We ran SevenNet-l3i5 (machine-learned potential) on rocksalt lanthanum monoarsenide (remark: without LO-TO splitting) and found that its highest phonon wavenumber at q = 0 (without LO–TO splitting) is 102 cm^-1.
When Ag2CuSn (Pm, No. 6) (+2.4% (001) biaxial strain) is calculated with SevenNet-0 (machine-learned potential), the ΔE vs. the undeformed cell is 3.888 meV/atom and the average in-plane stress (tensile positive) is 1.492 GPa.
When a two-dimensional crystal of thallium gallium ditelluride is calculated with PW91, the theoretical band-gap energy is 0.7 eV.
When ScInGa2O6 (P3m1) is calculated with SevenNet-0 (machine-learned potential), the elastic stiffness coefficient c44 is 62.94 GPa, the ν (Hill average) is 0.367, the v_L (polycrystal) is 6.453 km/s, the polycrystalline transverse sound velocity is 2.954 km/s and the Debye temperature from elastic constants is 433.4 K.
When ordered Ge0.125Si0.875 (P-43m, No. 215) (uniaxial strain ∥ [111]: +2%) is calculated with PBE, the unit-cell edge length a is 5.524 Å, the volumetric mass density is 2.653 g/cm^3, the mean nearest-neighbour (NN) spacing is 2.381 Å, the shortest Ge nearest-neighbour distance is 2.414 Å, the d_max from Ge to its first coordination shell is 2.439 Å and the average lateral strain is -0.314 %.
When Sc6InN7 (R-3m) (+1.5% uniaxial strain along [11-20]) is calculated with PET-OMat-S (machine-learned potential), the ΔE vs. the undeformed cell is 2.757 meV/atom and the longitudinal stress in uniaxial tension (+) or compression (−) is 4.943 GPa.
We ran r²SCAN on ordered LiInSe0.5S1.5 (C2, No. 5) and found that its harmonic mean of the directional hole effective masses is 0.622 m0, its modulus of rigidity (Hill average) is 17.18 GPa, its VRH Young's modulus is 44.91 GPa, its ν (Hill average) is 0.307 and its v_L (polycrystal) is 4.098 km/s.
When trigonal Se (P3221) (+1.6% uniaxial strain along [11-20]) is calculated with PET-MAD-S 1.6+D3(BJ) (machine-learned potential) (remark: doubtful: it relaxed to a cell whose proportions differ from the given one's by over 8%), the ΔE vs. the undeformed cell is 0.160 meV/atom and the longitudinal stress in uniaxial tension (+) or compression (−) is 0.115 GPa.